First-principles data

compound; symmetry; case; functional; remark; result
ordered Ga0.25Al1.75O3; R-3; magnesium dopant on an aluminum site (Mg_Al), Wyckoff position 18f (0.0, 0.5, 0.15), at the chemical potential limit most favorable to the defect; r2SCAN with HSE06 band edges; further charges may be stable; "E_form at the VBM (q = +1) 2.42 eV; E_form at the VBM (q = 0) 2.11 eV; E_form at the VBM (q = -1) 3.69 eV"
inverse spinel Mg2SnO4; Imma; Mg on Sn's site, in the growth that favours it most; r2SCAN with HSE06 band edges; further charges may be stable; "E_form at the VBM (q = 0) 3.64 eV; E_form at the VBM (q = -1) 5.22 eV; E_form at the VBM (q = -2) 7.29 eV"
PrHo3S6; P21/m; Pr vacancy, in the growth that favours it most; r2SCAN with HSE06 band edges; further charges may be stable; "E_form at the VBM (q = +1) 1.70 eV; E_form at the VBM (q = -1) 2.95 eV; E_form at the VBM (q = -3) 4.86 eV"
M-LiTa3O8; -; nitrogen dopant on an oxygen site (N_O), Wyckoff position 8f (0.12, 0.2, 0.6), at the chemical potential limit most favorable to the defect; r2SCAN with HSE06 band edges; -; "E_form at the VBM (q = +3) -2.64 eV; E_form at the VBM (q = +2) -1.09 eV; E_form at the VBM (q = 0) 2.65 eV; E_form at the VBM (q = -1) 4.52 eV"